First-principles data

According to HSE06, a (001)-oriented EuNiSi2 surface (Cmcm) (t_film = 6.0 Å) (remark: not the ground state) has a vacuum work function of 3.97 eV.
According to PBEsol, a (100)-oriented LaIrGeN surface (P4/nmm) (t_film = 8.1 Å) has a vacuum work function of 3.39 eV.
According to rev-vdW-DF2, a (100)-oriented WRh8 surface (I4/mmm) (t_film = 8.1 Å) has a vacuum work function of 4.37 eV.
According to PBEsol, the (11-20) surface of PbSnSe2 (R-3m) (6.4 Å film) (remark: doubtful) has a vacuum work function of 4.18 eV.
At the WC level, a (10-10)-oriented YNiIn surface (P-62m) (t_film = 6.4 Å) shows a vacuum work function of 2.62 eV.
According to PBEsol, a (110)-oriented FeCo2Pt5Ni2 surface (P2/m) (t_film = 4.6 Å) has a vacuum work function of 5.33 eV.
At the r²SCAN level, a (110)-oriented V2In surface (I4/mmm) (t_film = 4.5 Å) shows a vacuum work function of 4.58 eV.
According to LDA, a (010) film of Ru2CuAl3 (slab thickness ca. 12 Å, Miller indices {110} referred to the underlying cubic lattice) has a vacuum work function of 5.02 eV.
According to AM05, a neutral missing tantalum atom (next to 14 Ta) in a sheet of Ta5Se2 (28-site supercell) has a vacuum work function of 3.81 eV.
At the HSEsol level, a (010)-oriented LiAuP2 surface (C2/m) (t_film = 8.0 Å) (remark: doubtful) shows a vacuum work function of 5.00 eV.
At the PBEsol level, a (100)-oriented Ta6Ru5Rh surface (C2/m) (t_film = 12.5 Å) shows a vacuum work function of 4.58 eV.
At the HSE06 level, Ir substituting for V in a sheet of PdV2Te6 (1 in 6) (remark: doubtful) shows a vacuum work function of 5.27 eV.